wurtzite InN (space group P63mc), interstitial Li by HSE06 + a hydrogenic model with r2SCAN's band mass (remark: an unsure finite-size correction; a lower state may be missing; this method missed its lab check) → trap level Et − Ev (+1/0) 0.68 eV, trap depth Ec − Et (+1/0) 0.00 eV
single-atom Cl adsorbate on free-standing puckered GeSe monolayer by r2SCAN+rVV10+SOC (remark: one charge is never the lowest in HSE06 (negative U); such values missed their lab check) → trap level Et − Ev (+1/0) 0.37 eV, trap depth Ec − Et (+1/0) 1.19 eV, (+1/0) charge transition level relative to the vacuum level -4.60 eV, trap level Et − Ev (0/-1) 0.50 eV, trap depth Ec − Et (0/-1) 1.07 eV, (0/-1) charge transition level relative to the vacuum level -4.47 eV
BiSbTe3 (space group P2/m), Ru_Sb, ordered alloy by HSE06 (remark: an unsure finite-size correction; spin-orbit coupling matters here, and is left out; less sure for a partly filled d or f shell; this method missed its lab check) → trap level Et − Ev (0/-1) 0.07 eV, trap depth Ec − Et (0/-1) 0.56 eV
GaP, Cr_Ga, most stable geometry for each charge state by r2SCAN (remark: not checked against measurements) → trap level Et − Ev (+1/0) 0.35 eV, pressure derivative of the (+1/0) level position above the valence-band maximum 2 meV/GPa, pressure coefficient of the depth of the (+1/0) charge transition level below the conduction band edge -21 meV/GPa; vs experiment: GaP (F-43m): defect level above the valence band = 0.5 eV (for Cr, donor (0/+), substitutional on cation site)
InAl3As4 (space group P-43m), Cr on In's site, an ordered alloy by r2SCAN with HSE06 band edges (remark: less sure for a partly filled d or f shell; a charge may not be stable; this method missed its lab check) → trap level Et − Ev (-1/-2) 1.90 eV, trap depth Ec − Et (-1/-2) 0.25 eV
HfSiO4 (space group I41/amd), Pb on Hf's site by r2SCAN with HSE06 band edges (remark: spin-orbit coupling matters here, and is left out; may be too deep; a charge may not be stable; the host's gap may be too narrow) → trap level Et − Ev (0/-1) 3.54 eV, trap depth Ec − Et (0/-1) 3.71 eV, trap level Et − Ev (-1/-2) 3.69 eV, trap depth Ec − Et (-1/-2) 3.55 eV
Al4Sb3As (space group P-43m), interstitial O, an ordered alloy by G₀W₀@r2SCAN + r2SCAN+rVV10 relaxation energies (remark: not converged with the cell's size; a lower state may be missing; spin-orbit coupling matters here, and is left out; a charge may not be stable; not checked against measurements) → trap level Et − Ev (0/-1) 0.73 eV, trap level Et − Ev (-1/-2) 0.62 eV
CuAu-ordered GaAlAs2 (space group P-4m2), interstitial Ni, an ordered alloy by DD-RSH-CAM (remark: a lower state may be missing; less sure for a partly filled d or f shell; this method missed its lab check) → trap level Et − Ev (+2/+1) 0.51 eV, trap depth Ec − Et (+2/+1) 1.50 eV
beta-Si3N4 (space group P63/m), Fe on Si's site, in its lowest form at each charge by r2SCAN (remark: the spin is unsure; a doubtful electronic state; not checked against measurements) → trap level Et − Ev (0/-1) 0.58 eV, pressure derivative of the (0/-1) level position above the valence-band maximum 17 meV/GPa, pressure coefficient of the depth of the (0/-1) charge transition level below the conduction band edge -2 meV/GPa
Si2CN4 (space group Aea2), In_C by r2SCAN with HSE06 band edges (remark: the carriers may be the host's own; a charge may not be stable; the host's gap may be too narrow; this method missed its lab check) → trap level Et − Ev (-1/-2) 4.39 eV, trap depth Ec − Et (-1/-2) 1.39 eV
substitutional Si on the Mo site next to S vacancy in freestanding 2H-MoS2 monolayer by r2SCAN+rVV10 (remark: such values missed their lab check) → trap level Et − Ev (+1/0) 0.10 eV, trap depth Ec − Et (+1/0) 1.67 eV, (+1/0) charge transition level relative to the vacuum level -6.06 eV, trap level Et − Ev (0/-1) 1.28 eV, trap depth Ec − Et (0/-1) 0.49 eV, (0/-1) charge transition level relative to the vacuum level -4.88 eV
Si, In_Si–Ga_Si pair, total magnetic moment 0 μB for q = 0 and 1 μB for q = -1 by HISS (remark: this method missed its lab check) → trap level Et − Ev (0/-1) 0.80 eV, trap depth Ec − Et (0/-1) 0.62 eV
ZnSe, Ge_Zn, total magnetic moment 1 μB for q = +1 and 0 μB for q = 0 by HSE06 → trap level Et − Ev (+1/0) 1.30 eV, trap depth Ec − Et (+1/0) 1.12 eV
β-Ga2O3 (space group C2/m), Zr on Ga's site next to a vacancy of Ga, on the Ga site with 4 O neighbours at a mean 1.84 Å and the Ga site with 6 O neighbours at a mean 2.00 Å, net spin 1 μB at charge -1 and 0 μB at charge -2, in a metastable form at charge -1 and -2 by DD-r2SCAN (remark: one charge is never the lowest (negative U)) → trap level Et − Ev (-1/-2) 2.94 eV, trap depth Ec − Et (-1/-2) 2.60 eV
monoclinic HfO2 (space group P21/c), Si on Hf's site next to Si on Hf's site, net spin 1 μB at charge +1 and 0 μB at charge 0 by DD-r2SCAN → trap level Et − Ev (+1/0) 1.38 eV, trap depth Ec − Et (+1/0) 5.20 eV
ordered Ga0.25Al0.75P (space group P-43m), Ru_Ga, ordered alloy by G₀W₀@r2SCAN + r2SCAN relaxation energies (remark: less sure for a partly filled d or f shell; not converged with the cell's size; not checked against measurements) → trap level Et − Ev (+1/0) 1.23 eV